According to TASK, a Si dangling bond (backed by three N) near the interface of Si3N4 on GaN(1-100) (4.5 Å into the amorphous Si3N4 from interface 1) (remark: one site in one model; shallow levels aren't counted) has a stable charge with the Fermi level at the VBM of GaN of 1 e and a stable charge with the Fermi level at the CBM of GaN of -1 e.